First-principles data

TASK predicts that the (010) surface of silver indium ditelluride (AgInTe₂) [No. 33] (13.6 Å thick film) has an ionization potential of 5.29 eV. HSE06 hybrid DFT gives the (100) surface of InAl4As3Sb2 [C2] (14.1 Å film) an ionization potential of 5.33 eV. HISS+SOC predicts that the (110) surface of Cs2Al2P2S [C2/m] (11.2 Å film) has an ionization potential of 3.79 eV. DFT-LDA predicts that the (100) surface of alpha-tellurium(IV) oxide [No. 92] (9.7 Å thick film) has an ionization potential of 6.01 eV. HSE06 hybrid DFT predicts that the (100) surface of As2 In3 P1 [No. 119] (6.4 Å thick film) has an ionization potential of 5.37 eV. DFT (PBEsol) predicts that a neutral O vacancy in a sheet of LaOAt (24-atom cell) has an ionization potential of 3.66 eV. DFT (PBEsol) gives a film, in (001) orientation, of platinum dinitride (PtN₂) (approximately 12 Å thick, with As on the outermost N sites) an ionization potential of 4.52 eV. r2SCAN meta-GGA gives a film, in (101̄0) orientation, of baria (BaO) (thickness ≈ 8 Å) an ionization potential of 2.89 eV. DFT-LDA gives a freestanding sheet of Hf2 S9 Se1 Sn3 [No. 8] (1 layer thick) an ionization potential of 6.39 eV. SCAN+rVV10 predicts that the (10-10) surface of CsH [P63/mmc] (11.2 Å film) has an ionization potential of 2.35 eV. r2SCAN meta-GGA predicts that a Br_Cl center in a sheet of Cl2 Co1 O8 (substituted fraction x = 1/6) has an ionization potential of 7.72 eV. HSE06 hybrid DFT gives the (112̄0) surface of Ca1 P2 Zr1 [No. 160] (9.4 Å thick film) an ionization potential of 3.99 eV.